DFT results

Ta5Ru6Pt [C2/m], neutral Ru-site vacancy (next to 1 Pt, 5 Ru and 7 Ta), 24-atom supercell, referenced to the pure elements | r²SCAN | defect formation energy: 2.16 eV
Pd5CuGa6 [C2/m], neutral Cu-on-Pd antisite (site 3 of 3), 36-atom cell, from the pure elements | r²SCAN | defect formation energy: 1.06 eV
ordered Hg0.625Zn0.375Te [P1], neutral Zn on the Te site (site 4 of 8), 32-atom supercell, referenced to the pure elements | r2SCAN+D3(BJ) | defect formation energy: 2.45 eV
Sn4PtS2Se8 [P3m1], neutral Se-site vacancy (site 7 of 8), 45-atom supercell, referenced to the pure elements | MACE-MPA-0 (machine-learned potential) (remark: doubtful: it includes the strain energy of another functional's geometry) | defect formation energy: 0.95 eV
Hg7SeTe6 [Cm], neutral Hg-site vacancy (site 3 of 7), 42-atom supercell, referenced to the pure elements | r²SCAN | defect formation energy: 1.58 eV
Y4P3Se [I4/mmm], neutral interstitial P, 32-atom supercell, referenced to the pure elements | PET-OMAD-S (machine-learned potential) | defect formation energy: 3.07 eV
Y5Rh2Pt [Fmmm], neutral interstitial Y, 32-atom supercell, referenced to the pure elements | HSE (remark: doubtful: it includes the strain energy of another functional's geometry) | defect formation energy: 2.49 eV
Sc2Pd2Ag [P4/mbm], neutral Sc-site vacancy, 30-atom supercell, referenced to the pure elements | optB88-vdW (remark: doubtful: it includes the strain energy of another functional's geometry) | defect formation energy: 2.34 eV
IrCo4Al5 [Cmmm], neutral Al vacancy (next to 4 Co and 4 Ir), 40-atom cell, from the pure elements | GGA-PBEsol | defect formation energy: 2.71 eV
ZrPt2S2Te4 [P3m1], neutral Zr-on-Pt antisite (next to 6 Te), 36-atom cell, from the pure elements | r2SCAN+rVV10 | defect formation energy: -0.96 eV
ordered SnS0.5Se1.5 [P3m1], neutral Sn on the S site (site 1 of 2), 36-atom supercell, referenced to the pure elements | HSE06+D3(BJ) (remark: doubtful: it includes the strain energy of another functional's geometry) | defect formation energy: 1.89 eV
MnCo2Ga3 [P4/mmm], neutral Co-site vacancy, 24-atom supercell, referenced to the pure elements | SevenNet-0 (machine-learned potential) (remark: doubtful: it relaxed to a cell whose proportions differ from the given one's by over 8%) | defect formation energy: 0.20 eV
SrCa3Rh [P-1], neutral Rh-site vacancy, 30-atom supercell, referenced to the pure elements | HSE (remark: doubtful: it includes the strain energy of another functional's geometry) | defect formation energy: 1.56 eV
SrCa2Mg9 [R-3m], neutral Sr-on-Mg antisite (site 2 of 3), 48-atom cell, from the pure elements | HSE (remark: doubtful: it includes the strain energy of another functional's geometry) | defect formation energy: 0.84 eV
Mo3VSeTe7 [P3m1], neutral Mo vacancy (site 2 of 3), 36-atom cell, from the pure elements | DFT-LDA (remark: doubtful: it includes the strain energy of another functional's geometry) | defect formation energy: 3.43 eV
Co4ZnGa3 [P4/mmm], neutral Ga-on-Co antisite (next to 4 Ga and 4 Zn), 32-atom cell, from the pure elements | GGA-PBEsol | defect formation energy: 1.20 eV
YNbAsO [P4/nmm], neutral Y on the Nb site, 32-atom supercell, referenced to the pure elements | r²SCAN (remark: doubtful) | defect formation energy: 0.66 eV
ordered In0.25Ga0.5Al0.25As [Pmm2], neutral Ga-site vacancy (site 3 of 3), 32-atom supercell, referenced to the pure elements | GGA-PBEsol | defect formation energy: 3.24 eV
Sr2CaMoN4 [Pmn21], neutral Ca-site vacancy, 32-atom supercell, referenced to the pure elements | SevenNet-l3i5 (machine-learned potential) | defect formation energy: 3.01 eV
CsPbBiCl6 [P312], neutral Cs interstitial, 27-atom cell, from the pure elements | HSE (remark: doubtful: it includes the strain energy of another functional's geometry) | defect formation energy: -0.54 eV
Ta3InB2 [P63/mmc], neutral Ta-site vacancy (6-fold site), 36-atom supercell, referenced to the pure elements | AM05 (remark: doubtful: it includes the strain energy of another functional's geometry) | defect formation energy: 8.29 eV
Y2PtPd5 [Pbam], neutral Pt on the Y site, 32-atom supercell, referenced to the pure elements | DFT-LDA (remark: doubtful: it includes the strain energy of another functional's geometry) | defect formation energy: 4.12 eV
In5AlAs3Sb3 [P3m1], neutral Sb on the As site (site 2 of 3), 36-atom supercell, referenced to the pure elements | vdW-DF2 (remark: doubtful: it includes the strain energy of another functional's geometry) | defect formation energy: 0.62 eV
Ca2Pd3Bi [R-3m], neutral Pd on the Bi site, 24-atom supercell, referenced to the pure elements | mBEEF (remark: doubtful: it includes the strain energy of another functional's geometry) | defect formation energy: -0.25 eV